Calculated properties

| Crystal | Symmetry | System | Functional | Remark | Result |
|---|---|---|---|---|---|
| WC | P-6m2 | WC-type structure, in shear on (11-20) along [0001], other stresses relaxed | GGA-PBEsol | - | true shear stress (at 1.4% shear strain) 4.49 GPa; true shear stress (at 3.5% shear strain) 11.1 GPa; true shear stress (at 7% shear strain) 21.5 GPa; true shear stress (at 10.5% shear strain) 30.6 GPa; true shear stress (at 14% shear strain) 37.3 GPa; true shear stress (at 17.5% shear strain) 41.1 GPa |
| TaSi₂ | P6₂22, No. 180 | C40 phase, pure shear stress on the (11-20) plane in the [0001] direction | GGA-PBEsol | - | true shear stress (at 19.1% shear strain) 21.4 GPa; true shear stress (at 20.1% shear strain) 21.5 GPa; true shear stress (at 20.5% shear strain) 21.3 GPa; true shear stress (at 21% shear strain) 20.6 GPa; true shear stress (at 24.5% shear strain) 9.18 GPa |
| Ge | Fd-3m | ordered alloy with Al on 1 of 16 Ge sites, neutral Ge15Al cell of symmetry F-43m, in shear on (111) along [11-2], other stresses relaxed | RPBE | - | true shear stress (at 1.4% shear strain) 0.39 GPa; true shear stress (at 3.5% shear strain) 0.98 GPa; true shear stress (at 7% shear strain) 1.90 GPa; true shear stress (at 10.5% shear strain) 2.78 GPa; true shear stress (at 14% shear strain) 3.53 GPa; true shear stress (at 17.5% shear strain) 4.14 GPa |
| IrAl3 | P63/mmc | Na3As-type structure, in shear on (0001) along [-12-10], other stresses relaxed | r²SCAN | past the first instability in r2SCAN | true shear stress (at 21% shear strain) 10.1 GPa; true shear stress (at 24.5% shear strain) 10.5 GPa; true shear stress (at 28% shear strain) 11.0 GPa; true shear stress (at 31.5% shear strain) 10.9 GPa; true shear stress (at 35% shear strain) 9.68 GPa |
| Al₃Sc | Pm-3m, No. 221 | L1_2 structure, at 4 GPa hydrostatic pressure, shear on (111) along [11-2], other stresses relaxed, stress and strain measured from the pressurized state | r²SCAN | - | true shear stress (at 1.4% shear strain) 1.28 GPa; true shear stress (at 3.5% shear strain) 3.08 GPa; true shear stress (at 7% shear strain) 5.56 GPa; true shear stress (at 10.5% shear strain) 7.15 GPa; true shear stress (at 14% shear strain) 7.70 GPa; true shear stress (at 17.5% shear strain) 8.05 GPa |
| Ti₂AlN | P6₃/mmc, No. 194 | MAX phase, relaxed shear along [-12-10] on (10-10) | RPBE | - | true shear stress (at 1.4% shear strain) 1.63 GPa; true shear stress (at 3.5% shear strain) 4.05 GPa; true shear stress (at 7% shear strain) 7.80 GPa; true shear stress (at 10.5% shear strain) 11.1 GPa; true shear stress (at 14% shear strain) 14.2 GPa; true shear stress (at 17.5% shear strain) 17.0 GPa |
| PtAl₂ | Fm-3m, No. 225 | fluorite phase, (001)[100] shear deformation with the remaining strain components free to relax | r²SCAN | past the first instability in r2SCAN | true shear stress (at 8.8% shear strain) 3.29 GPa |
| Co | P6₃/mmc, No. 194 | shear plane (11-20), shear direction [0001], remaining stresses zero | r²SCAN | - | true shear stress (at 1.4% shear strain) 1.30 GPa; true shear stress (at 3.5% shear strain) 3.04 GPa; true shear stress (at 7% shear strain) 5.29 GPa; true shear stress (at 8.8% shear strain) 6.22 GPa; true shear stress (at 10.5% shear strain) 6.80 GPa |
| Pd2Al3 | P-3m1 | D513 structure, in shear on (11-20) along [0001], other stresses relaxed | GGA-PBEsol | the indices depend on the axes' setting, which may be turned 180° about c from the usual one | true shear stress (at 1.4% shear strain) 0.97 GPa; true shear stress (at 3.5% shear strain) 2.38 GPa; true shear stress (at 7% shear strain) 4.58 GPa; true shear stress (at 10.5% shear strain) 6.57 GPa; true shear stress (at 14% shear strain) 8.02 GPa; true shear stress (at 16.5% shear strain) 8.67 GPa |
| HfB₂ | P6/mmm, No. 191 | AlB₂ structure, sheared on the (0001) plane in the [1-100] direction, all other stresses zero | r²SCAN | - | true shear stress (at 1.4% shear strain) 3.81 GPa; true shear stress (at 3.5% shear strain) 9.45 GPa; true shear stress (at 7% shear strain) 18.4 GPa; true shear stress (at 10.5% shear strain) 26.4 GPa; true shear stress (at 14% shear strain) 33.1 GPa; true shear stress (at 17.5% shear strain) 38.2 GPa |
| InAs | F-43m | in shear on (110) along [001], other stresses relaxed | r²SCAN | - | true shear stress (at 21% shear strain) 7.69 GPa; true shear stress (at 24.5% shear strain) 8.68 GPa; true shear stress (at 26.2% shear strain) 9.10 GPa; true shear stress (at 27.1% shear strain) 9.24 GPa; true shear stress (at 28% shear strain) 9.18 GPa |
| HfN | Fm-3m, No. 225 | shear plane (111), shear direction [11-2], remaining stresses zero | GGA-PBEsol | - | true shear stress (at 1.4% shear strain) 2.80 GPa; true shear stress (at 3.5% shear strain) 6.93 GPa; true shear stress (at 7% shear strain) 13.3 GPa; true shear stress (at 10.5% shear strain) 19.7 GPa; true shear stress (at 14% shear strain) 25.6 GPa; true shear stress (at 17.5% shear strain) 30.7 GPa |
| AlN | F-43m, No. 216 | shear plane (111), shear direction [-1-12], remaining stresses zero | r²SCAN | - | true shear stress (at 1.4% shear strain) 1.35 GPa; true shear stress (at 3.5% shear strain) 3.57 GPa; true shear stress (at 7% shear strain) 7.69 GPa; true shear stress (at 10.5% shear strain) 12.3 GPa; true shear stress (at 14% shear strain) 17.2 GPa; true shear stress (at 17.5% shear strain) 22.2 GPa |
| GaAs | F-43m, No. 216 | ordered substitutional alloy with Cd occupying 1/8 of the Ga sites, charge-neutral Ga₇CdAs₈ cell with F-43m symmetry, sheared on the (111) plane in the [11-2] direction, remaining stresses relaxed to zero | RPBE | - | true shear stress (at 21% shear strain) 3.73 GPa; true shear stress (at 24.5% shear strain) 4.08 GPa; true shear stress (at 28% shear strain) 4.35 GPa; true shear stress (at 31.5% shear strain) 4.53 GPa; true shear stress (at 35% shear strain) 4.61 GPa; true shear stress (at 38.5% shear strain) 4.59 GPa |
| Ag | Fm-3m, No. 225 | shear plane (001), shear direction [110], remaining stresses zero | GGA-PBEsol | past the first instability in r2SCAN | true shear stress (at 14% shear strain) 5.09 GPa; true shear stress (at 17.5% shear strain) 5.47 GPa; true shear stress (at 21% shear strain) 5.55 GPa; true shear stress (at 24.5% shear strain) 5.43 GPa; true shear stress (at 28% shear strain) 5.18 GPa |
| SnS₂ | P-3m1, No. 164 | 1T polytype, shear on the (0001) plane along [-1100], all other stress components relaxed | r2SCAN+rVV10 | the indices depend on the axes' setting, which may be turned 180° about c from the usual one | true shear stress (at 1.4% shear strain) 0.14 GPa; true shear stress (at 3.5% shear strain) 0.37 GPa; true shear stress (at 7% shear strain) 0.72 GPa; true shear stress (at 8.8% shear strain) 0.84 GPa; true shear stress (at 10.5% shear strain) 0.92 GPa; true shear stress (at 12.2% shear strain) 0.94 GPa |